Simulation summary

| Crystal | Space group | System | Theory | Share of the heat-carrying phonons' scattering that is by four-phonon collisions at 300 K by the Boltzmann equation in HSE06 [%] | Free path beyond which half of the heat is carried at 300 K by the Boltzmann equation in HSE06 [nm] |
|---|---|---|---|---|---|
| CdMn2UO6 | R3 | temperature: 300 | HSE06 | 17.4 | 15.2 |